Computed values

Mg3GeC2N6 (C2/m, monoclinic); r²SCAN; effective mass of electrons: 0.67 m_e
IrLiTl2Cl6 (I4/m, tetragonal); optB88-vdW; effective mass of electrons: 0.80 m_e
Li2AgAuTiS4 (I222); r²SCAN; effective mass of electrons: 0.62 m_e
Cu2RbSc3O6 (C2/m, monoclinic); DFT-LDA; effective mass of electrons: 0.67 m_e
AuK4RbSb2 (R-3m, rhombohedral); vdW-DF3-opt1; effective mass of electrons: 0.20 m_e
Ba2CaPbS4 (P2/m); optPBE-vdW (remark: doubtful); effective mass of electrons: 0.52 m_e
PbK2SeSO8 (R3m, rhombohedral); GGA-PBEsol (remark: doubtful); effective mass of electrons: 0.88 m_e
BiAuSrBa (F-43m, cubic); WC; effective mass of electrons: 0.12 m_e
K2PBr5 (I4mm); GGA-PBEsol; effective mass of electrons: 0.55 m_e
LuAl2Ga2N5 (R3m); GGA-PBEsol; effective mass of electrons: 0.23 m_e
IrKCs2H6 (Fm-3m, cubic); r2SCAN+rVV10; effective mass of electrons: 0.84 m_e
Ti3GeN4O2 (P1, triclinic); GGA-PBEsol (remark: doubtful); effective mass of electrons: 2.38 m_e
Bi2O2BrI (P4mm, tetragonal); DFT-LDA; effective mass of electrons: 0.35 m_e
In2AlPSb2 (Cm); DFT-LDA (remark: doubtful: the gap is so narrow that the bands may be inverted); effective mass of electrons: 0.04 m_e
Sr2TeH2 (I4/mmm); MS2 (remark: doubtful); effective mass of electrons: 0.42 m_e
Al4PAsSb2 (Pmm2); PBEsol+D4+SOC (remark: doubtful); effective mass of electrons: 0.33 m_e